DFT results

Within r2SCAN meta-GGA, Ag6 Cs1 Pd9 S2 (space group P3̄, No. 147) (remark: the magnetic order is undecided) is found to have a net magnetization of 0.05 Bohr magnetons per atom.